DFT results

We ran r2SCAN on an O atom (bonded to 1 In and 3 Zn at 1.92 to 2.31 Å) in In-Ga-Zn oxide (amorphous, 1:1:2 metal atomic ratio) (defect-free, quenched sample 3) (remark: such values missed their lab check; a learned potential made the glass) and found that its C_Q (e²qQ/h) of ¹⁷O is -1.18 MHz and its quadrupole asymmetry parameter η is 0.58.

When a 4-layer stack of WS2 in AbA BcB CbC AcA stacking (sites lettered from the bottom, anions in capitals) is calculated with optB86b-vdW (remark: not checked against measurements), the VB edge position relative to E_vac on the upper side is -5.309 eV and the CBM energy referenced to the top-surface vacuum level is -4.160 eV.